First-principles data

We ran PBEsol on disorder due to antisite defects in tetragonal Al$_{3}$Zr (zirconium trialuminide) (No. 139) (Al3Zr-type structure, Bragg-Williams order parameter 0.00, 1 for perfect order and 0 for a random alloy) (remark: the lattice partly rebuilt itself on relaxing; a cell changed shape, which a film might not allow) and found that its typical Zr–Zr nearest-neighbor distance is 3.05 Å, its typical distance d(Zr–Al) to the closest Al atom is 2.82 Å and its typical Al–Al nearest-neighbor distance is 2.71 Å.